First-principles data

| Crystal | Theory | Mean Bader charge (C) [e] | Mean Bader charge (Cl) [e] |
|---|---|---|---|
| orthorhombic hexachloroethane | r²SCAN+rVV10 | 0.42 | -0.14 |